Computed values

We ran r2SCAN-L on ordered Ir2Te0.75S2.25 (space group P1) (remark: doubtful: it includes the strain energy of another functional's geometry) and found that its energy of mixing from Ir2S3 and Ir2Te3 in the Pbcn structure is 122.1 meV/atom. When Ir8Te5S7 (space group P1) is calculated with DFT (r2SCAN), the energy of mixing from Ir2S3 and Ir2Te3 in the Pbcn structure is 181.2 meV/atom.